Simulation summary

| crystal | space group | case | theory | remark | result |
|---|---|---|---|---|---|
| beta-Si3N4 | P63/m | arsenic-for-nitrogen substitution, charge -3, spin 1/2, on the N site with 3 Si at a mean 1.74 Å, about C1 symmetry, nucleus: Si with 4 N at 1.71 to 1.75 Å, 3.44 Å from the atom with the most spin | hybrid DFT (HSE06) | this charge is never the stable one | atomic spin population (Voronoi partitioning) 0.007 electrons; site-projected net spin of s character (PAW sphere) 0.001 electrons; atomic p spin population ρp (PAW sphere) 0.003 electrons; atomic d spin population ρd (PAW sphere) 0.001 electrons |
| Si | - | aluminum–aluminum defect pair (Al_Si–Al_Si), charge -1, spin 1/2, about D3d symmetry, nucleus: Si with 4 Si at 2.35 to 2.36 Å, 7.59 Å from the atom with the most spin, mean of 6 alike | hybrid DFT (HSE06) | - | atomic spin population (Voronoi partitioning) 0.006 electrons; atomic p spin population ρp (PAW sphere) 0.002 electrons |
| 4H-SiC | P63mc | oxygen–boron defect pair (O_i–B_C), 4H polytype, charge +2, spin 1/2, on the quasi-cubic site of C, about Cs symmetry, nucleus: Si with 4 C at 1.85 to 1.89 Å, 4.46 Å from the atom with the most spin, mean of 2 alike | DD-PBE0 on HSE06 geometries | - | atomic spin population (Voronoi partitioning) 0.010 electrons |
| monoclinic HfO2 | P21/c | W on Hf's site, charge -1, spin 3/2, about C1 symmetry, nucleus: W with 7 O at 2.03 to 2.72 Å, part of the defect and with the most spin | PBEsol on HSE06 geometries | - | atomic spin population (Voronoi partitioning) 2.058 electrons |
| hexagonal La2O3 | - | lanthanum-site vacancy, charge 0, spin 1/2, about C1 symmetry, nucleus: La with 8 O at 2.32 to 2.91 Å, 2.84 Å from the atom with the most spin | r2SCAN on HSE06 geometries | a lower, rearranged state exists; the state is in doubt | atomic spin population (Voronoi partitioning) -0.001 electrons |
| α-quartz SiO2 | P3221 | gallium–boron defect pair (Ga_Si–B_Si), charge -1, spin 1/2, about C1 symmetry, nucleus: Si with 4 O at 1.59 to 1.63 Å, 3.77 Å from the atom with the most spin | hybrid DFT (HSE06) | - | atomic spin population (Voronoi partitioning) 0.000 electrons |
| zinc-blende Si0.5Ge0.5 | F-43m | silicon-site vacancy, an ordered alloy, charge +1, spin 1/2, about C3v symmetry, nucleus: Si with 4 Ge at 2.40 to 2.41 Å, 2.41 Å from the atom with the most spin, mean of 3 alike | PBEsol on HSE06 geometries | sensitive to the k-mesh | atomic spin population (Voronoi partitioning) 0.041 electrons |
| ordered Hf0.5Zr0.5O2 | Pc | vacancy–aluminum defect pair (V_O–Al_Hf), polar orthorhombic phase, Hf and Zr in alternate (001) planes, charge 0, spin 1/2, on the O site with 2 Hf and 2 Zr at a mean 2.19 Å, about C1 symmetry, nucleus: Hf with 7 O at 2.07 to 2.25 Å, 3.77 Å from the atom with the most spin | DD-PBE0 on HSE06 geometries | - | atomic spin population (Voronoi partitioning) 0.004 electrons |